Computed values

Task: estimate the ωB97M(2)//PBE0-D3(BJ) result for the gas-phase reaction Al(iPr)3 + NH3 → Al(iPr)2(NH2) + C3H8 (remark: not checked against measurements; the barrier from the reactants' complex may be much higher).
Answer: enthalpy of activation, ΔH‡, at T = 298 K for a single step, with separated reactants as the zero of enthalpy 5.0 kJ mol⁻¹

Q: What does RPBE//rev-vdW-DF2 give for an adlayer of NH3 on Si-terminated Mo5Si3(110) (1.01 nm² cell) (remark: not checked against measurements)?
A: The average binding energy per adsorbate at 1.0 per nm², with negative meaning bound is -0.44 eV, the average binding energy per adsorbate at 2.0 per nm², with negative meaning bound is -0.38 eV, the average binding energy per adsorbate at 3.0 per nm², with negative meaning bound is -0.32 eV, the average binding energy per adsorbate at 4.0 per nm², with negative meaning bound is -0.14 eV and the average binding energy per adsorbate at 5.0 per nm², with negative meaning bound is 0.01 eV.

Task: estimate the r2SCAN+rVV10 result for perovskite SrHfO3:Si (1 Si_Hf per 8 f.u.) (relaxed to zero stress, R-3 symmetry) (remark: not checked against measurements).
Answer: maximum atomic displacement of O relative to its ideal position 0.50 Å

Q: What does r2SCAN on r2SCAN+rVV10 geometries give for an m-Hf0.5Zr0.5O2 (-111) slab in vacuum (P21/c, 5 cation layers) (Hf and Zr ordered on alternate planes, bare slab biaxially strained by -1.5%) (remark: not checked against measurements)?
A: The surface energy γ (mean of both faces, relative to the equally strained crystal) is 1.14 J m⁻², the E_rel (ref. bulk m-phase, P21/c, at zero strain) is 333.1 meV per cation, the total energy of the uncleaved crystal at matching strain relative to that of undeformed monoclinic bulk (space group P21/c) is 29.5 meV per cation and the abs. face-to-face vacuum-level offset is 0.03 eV.

Q: What does r2SCAN-D4//ωB97X-D3(BJ) give for the gas-phase dissociative electron attachment e⁻ + Si(CH2tBu)Cl3 → Si(CH2tBu)Cl2 + Cl⁻ (remark: not checked against measurements)?
A: The thermodynamic threshold (T = 0 K) is 1.04 eV.

Task: estimate the r2SCAN+rVV10 result for the reaction La* + 3 F* + 2 CH3OH(g) → La vacancy + LaF(OCH3)2(g) + 2 HF(g) at a top La atom (originally bonded to 9 F) on LaF3(0001) slab (surface unit cell of 1.33 nm²) (remark: this method missed its lab check on which materials etch).
Answer: ΔE_overall per atom removed 7.61 eV

Q: What does PBE0-D3(BJ) give for the gas-phase reaction SiCl3(OCH2CF3) → SiCl3 + OCH2CF3?
A: The Si-O bond length to the leaving ligand in the reactant is 1.616 Å, the total WMBO to the leaving ligand is 0.77, the relaxed force constant of the cleaved bond, before cleavage is 504 N/m, the Bader charge of the leaving ligand in the reactant is -0.81 e and the D_e (frozen fragment geometries) is 480 kJ mol⁻¹.

Q: What does CCSD(T)//ωB97X-D3(BJ) give for the dissociative (e,2e) ionization of gas-phase SiF(NH2)2 to NH2⁺ and neutral SiF(NH2) (remark: not checked against measurements)?
A: The thermodynamic threshold (T = 0 K) is 13.59 eV.